Calculated properties

r2SCAN gives Ca₅Pd₄ in C2/m a reflectance (450 nm) of 42 %, a reflectance (550 nm) of 49 %, a reflectance (633 nm) of 56 % and a reflectance (650 nm) of 58 %.
r2SCAN predicts that Sr₂Pd₃GaAl₄ in P-4m2 has a permittivity at 633 nm (ε1) of -14 and a permittivity at 633 nm (ε2) of 18.
r2SCAN gives Zr₂GeAs in R-3m an interband ε2 (0.5 eV) of 9.4, an interband ε2 (0.75 eV) of 8.0, an interband ε2 (1 eV) of 8.0, an interband ε2 (1.25 eV) of 10, an interband ε2 (1.5 eV) of 11 and an interband ε2 (2 eV) of 17.
r2SCAN + spin-orbit coupling predicts that Ba₄As₂Te in I4₁/amd has a valence spin splitting of 0.00 meV, a valence spin splitting coefficient α of 0.00 eV Å, a conduction spin splitting of 0.00 meV and a conduction spin splitting coefficient α of 0.00 eV Å.
r2SCAN gives ThPaNi₂As₂ in P-3m1 an interband ε2 (0.5 eV) of 35, an interband ε2 (0.75 eV) of 17, an interband ε2 (1 eV) of 18, an interband ε2 (1.25 eV) of 20, an interband ε2 (1.5 eV) of 21 and an interband ε2 (2 eV) of 18.
r2SCAN gives Tm5Pd2In4 in Pbam an elastic constant (C11) of 125 GPa, an elastic constant (C12) of 48.2 GPa, an elastic constant (C13) of 59.3 GPa, an elastic constant (C22) of 143 GPa, an elastic constant (C23) of 58.1 GPa and an elastic constant (C33) of 101 GPa.
r2SCAN gives UOsB₄ in Cmmm a net magnetic moment of 0.0 μB/atom.
r2SCAN gives YPd2Au4 in I4/mmm a formation energy of -0.5 eV/atom.